Calculated properties

crystal & symmetry & method & remark & energy of mixing from Y2LuAlO6 and La2LuAlO6 in the R-3 structure [meV/atom] \\
\hline
LaYLuAlO₆ & R3 & HSE & doubtful: it includes the strain energy of another functional's geometry & 4.361 \\